ordered ZnS<sub>0.5</sub>Se<sub>0.5</sub> [P-6m2] by revPBE -> mean atomic volume 18.4 Å^3/atom
InBN<sub>2</sub> [P-4m2] by GGA-PBEsol -> mean atomic volume 9.9 Å^3/atom